Calculated properties

Calculations on CuZr (P4/nmm) with DFT (r2SCAN) yield an average volume per atom of 17.3 Å^3/atom.